First-principles data

compound  case  functional  remark  A_iso(⁸⁹Y) [MHz]  ⁸⁹Y uniaxial hyperfine constant (A∥ − a_iso)/2 [MHz]
bixbyite yttrium oxide  nitrogen–vacancy defect pair (N_O–V_Y), charge +1, spin 1/2, on the Y site with 6 O at a mean 2.28 Å, about C1 symmetry, nucleus: Y with 6 O at 2.22 to 2.44 Å and 1 N at 2.94 Å, 2.94 Å from the atom with the most spin  PBEsol on HSE06 geometries  the isotropic part lacks core polarization  0.12  -0.32